Simulation summary

- Mo3W3Pt2 (C2): DFT-PBEsol bulk modulus 295 GPa
- CaAlF6 (Fm-3m, cubic): WC calculated band gap 0.00 eV